Simulation summary

Q: What does RPBE give for cubic Li2RhGa (No. 216) (compare: elements)?
A: The band gap in RPBE is 0.00 eV.